Computed values

CCCHCHCC* dissociation to CCCHCCC* + H* at the (321) surface of molybdenum
functional: rev-vdW-DF2
dTS(C-H), breaking bond: 1.52 Å
absolute value of the transition-state imaginary frequency, frozen slab: 1009 cm-1
transition-state net Bader charge of the adsorbate: -2.83 e
ZPE correction to the forward barrier: -0.16 eV

the reaction CH3CCHC* → CH2CCHC* + H* on Ru(10-11)
functional: rev-vdW-DF2
dTS(C-H), breaking bond: 1.54 Å
absolute value of the transition-state imaginary frequency, frozen slab: 927 cm-1
transition-state net Bader charge of the adsorbate: -0.94 e
ZPE correction to the forward barrier: -0.13 eV

CH3CHC* dissociation to CH2CHC* + H* at the (111) surface of rhodium
functional: rev-vdW-DF2
dTS(C-H), breaking bond: 1.55 Å
absolute value of the transition-state imaginary frequency, frozen slab: 858 cm-1
transition-state net Bader charge of the adsorbate: -0.29 e
ZPE correction to the forward barrier: -0.14 eV

CHCCHC* dissociation to CCHCC* + H* at the (211) surface of iridium
functional: rev-vdW-DF2
dTS(C-H), breaking bond: 1.50 Å
absolute value of the transition-state imaginary frequency, frozen slab: 922 cm-1
transition-state net Bader charge of the adsorbate: -0.74 e
ZPE correction to the forward barrier: -0.15 eV